{"compound": "Mn4GaAl", "space_group": "Cmmm", "method": "r2SCAN", "longest Ga–neighbour distance in the first coordination sphere [angstrom]": 2.843}
{"compound": "Al₃Ti₆CN₂", "space_group": "C2/m", "method": "r2SCAN-L", "D(E) averaged from about 0.4 eV below to about 0.4 eV above EF [states/eV per atom]": 0.486}
{"compound": "Zn₃MgTe₂SSe", "space_group": "Amm2", "method": "r2SCAN+rVV10", "V/N [Å³ per atom]": 25.3}
{"compound": "Sn2ZrSe6", "space_group": "R-3", "system": "-3.6% biaxial strain in the (0001) plane", "method": "r2SCAN+D3(BJ)", "energy difference ΔE with respect to the unstrained lattice [meV per atom]": 27.75, "mean in-plane stress σ∥ (positive = tensile) [GPa]": -4.960}
{"compound": "Bi₂S₂Te", "space_group": "C2/m", "system": "-1.5% uniaxial strain parallel to [100]", "method": "rev-vdW-DF2", "energy difference ΔE with respect to the unstrained lattice [meV per atom]": 1.101, "uniaxial normal stress (compression negative) [GPa]": -0.793}
{"compound": "orthorhombic perovskite GaLaO₃", "system": "-0.75% (001) biaxial strain", "method": "HSE06", "theoretical bandgap [eV]": 5.47, "lab value": "unstrained GaLaO3 (orthorhombic perovskite, Pnma): band gap 4.4 eV"}
{"compound": "Sr2AuBi", "space_group": "Fm-3m", "method": "PET-OMAD-S (machine-learned potential)", "remark": "without LO-TO splitting", "highest optical phonon frequency at Γ [cm-1]": 118}
{"compound": "AgPO₃", "space_group": "C2/m", "method": "PBEsol", "remark": "without LO-TO splitting", "highest optical phonon frequency at Γ [cm-1]": 865}